First-principles data

At the HSE06 level, RbScS₂ (112̄0) in R3̄m, No. 166 (5.7 Å thick) shows a computed band-gap energy of 2.6 eV. According to r2SCAN+SOC, In2AlAs2Sb in I-4m2 has a computed band-gap energy of 0.3 eV. At the HSE06 level, a (100) film of YMnPdSi₂ (ca. 8 Å thick) shows a computed band-gap energy of 0.0 eV. At the HSE06 level, the (11-20) surface of MgCd2Sn2Se5 in R3m (8.1 Å film) shows a computed band-gap energy of 1.3 eV. At the AM05 level, TiAg₂ in P4/nmm, No. 129 shows a computed band-gap energy of 0.0 eV. At the r2SCAN+D3(BJ)-ATM level, ScPdCu (100) in Cmcm, No. 63 (4.2 Å thick) shows a computed band-gap energy of 0.0 eV. According to HSE06, Ti₂AgAl₃ in P3m1, No. 156 has a computed band-gap energy of 0.0 eV. At the HSE06 level, Ti₈Nb (110) in I4/mmm, No. 139 (6.1 Å thick) shows a computed band-gap energy of 0.0 eV. At the HSE06 level, the (010) surface of Al3BNP3 in Cm (3.5 Å film) shows a computed band-gap energy of 3.0 eV. At the HSEsol level, CsThS₂F in P2₁/m, No. 11 shows a computed band-gap energy of 3.8 eV. According to HISS+SOC, YRuO₄ (001) in P2₁/c, No. 14 (3.6 Å thick) has a computed band-gap energy of 0.0 eV. According to HSE06, Pb₈Te (001) in I4/mmm, No. 139 (5.0 Å thick) has a computed band-gap energy of 0.0 eV. According to PBEsol, magnesium pyrovanadate (Mg₂V₂O₇) in C2/m, No. 12 has a computed band-gap energy of 2.5 eV. According to HISS, ZrGa₂Al (100) in I4̄m2, No. 119 (3.9 Å thick) has a computed band-gap energy of 0.0 eV. According to HSE12, Mg₂RuH₆ (111) in Fm3̄m, No. 225 (3.8 Å thick) has a computed band-gap energy of 5.3 eV. At the WC level, Zr₃Ti₂Ag (110) in P4/mmm, No. 123 (8.7 Å thick) shows a computed band-gap energy of 0.0 eV. According to HSE06, Mg₂CdZnO₄ (010) in Cm, No. 8 (5.0 Å thick) has a computed band-gap energy of 3.2 eV. At the r²SCAN level, InGa₃Al₂As₆ (100) in C2, No. 5 (6.1 Å thick) shows a computed band-gap energy of 0.7 eV. According to PBE0@PBE, Bi₂Sb₂STe₅ in Cm, No. 8 has a computed band-gap energy of 0.9 eV. At the HSE12+SOC level, a (100) film of BaCuGe₃ (thickness: approx. 9 Å, indexing: ordered cell, substitution: Pt for outermost Cu) shows a computed band-gap energy of 0.0 eV. According to HSE06+D3(BJ), a sheet of Mo₂SeTe₃ in Pm, No. 6 (number of layers: 3) has a computed band-gap energy of 0.0 eV. According to r²SCAN, ZnMoF₆ in R3̄, No. 148 has a computed band-gap energy of 0.6 eV. According to r²SCAN, BaNiCu₂ (112̄0) in R3̄m, No. 166 (6.2 Å thick) has a computed band-gap energy of 0.0 eV. At the HSE06+D3 level, a sheet of Mg₂Ga₂S₂Se₃ in P3̄m1, No. 164 (number of layers: 2) shows a computed band-gap energy of 1.7 eV. At the HSE12s level, YHfCu₄ in P4/mmm, No. 123 shows a computed band-gap energy of 0.0 eV. According to HSE06+D3, a sheet of YFBr2 in Immm (1 layer) has a computed band-gap energy of 5.0 eV. According to HSE06, a (101) slab of yttrium fluoroselenide (YSeF) in P4/nmm, No. 129 (10.1 Å thick) has a computed band-gap energy of 2.6 eV. At the PBEsol level, Zr₅C₄ (101̄1) in R3̄m, No. 166 (11.5 Å thick) shows a computed band-gap energy of 0.0 eV. According to PBEsol+DMFT, Mn₆CoGe in C2/m, No. 12 has a computed band-gap energy of 0.0 eV. According to r²SCAN, Cd₃ZnS₂Te₂ (112̄0) in P3m1, No. 156 (6.4 Å thick) has a computed band-gap energy of 2.2 eV. According to HISS, Yb₄Ni₈Sn₃Pb in P4/mmm, No. 123 has a computed band-gap energy of 0.0 eV. At the PBEsol level, LiTbSe₂ (112̄0) in R3̄m, No. 166 (4.0 Å thick) shows a computed band-gap energy of 0.0 eV.